First-principles data

tetragonal AlGaCu2S4 (space group I-4, No. 82), neutral Cu_{Ga}, simulation box of 32 atoms; PBE; mean outward shift of the defect site's first shell of neighbours: -0.025 Å; largest shift of a host atom: 0.091 Å